tetragonal V5Pd in P4/mmm, #123
functional: v2-sregTM
calculated band gap: 0.00 eV